Calculated properties

r²SCAN predicts that 4H-SiC, doped with 10^17.8 cm⁻³ Al, grown at 2200 °C with anion share 1 and 10^−1 bar of hydrogen, annealed at 1200 °C (remark: hydrogen from H2 or its compound with the anion, whichever gives it the lower chemical potential) has a log10 of the p-type carrier density in 1/cm³ of 17.31, an acceptor energy level of 0.160 eV, a log10 of the compensating charge density in e/cm³ of 13.73 and a supersaturation Δμ of -2.09 eV.